When the Se_N defect in gallium nitride is calculated with DD-RSH-CAM, the d_min(Se–Ga), q = +1 is 2.31 Å and the Se displacement from the ideal lattice site, charge state +1 is 0.08 Å.